First-principles data

HSE06 hybrid DFT run on ZrAgCu (I4mm) finished: bulk modulus = 121 GPa
HSE06 hybrid DFT run on orthorhombic InAl₂PAs₂ (Immm, No. 71) (remark: without LO-TO splitting) finished: highest zone-center phonon = 283 cm-1